Simulation summary

At the MACE-MPA-0 (machine-learned potential) level, a neutral hydrogen interstitial in C [I41/amd] ((001) biaxial strain ε = -1%, 32-atom cell, relative to the pure elements) shows a formation energy of 3.84 eV.
According to DFT-r2SCAN, CoNiB2 [Amm2] has a N(E) within ~0.2 eV of EF of 0.482 states/eV per atom and an average band velocity magnitude at EF of 3.614 10⁵ m/s.
At the r2SCAN+rVV10 level, the (110) surface of TiTaNbC3 [I4mm] (4.4 Å film) shows a N(E) within ~0.2 eV of EF of 0.378 states/eV per atom.
At the DFT-r2SCAN level, TiHfMgO5 [Amm2] shows a computed band gap of 3.55 eV.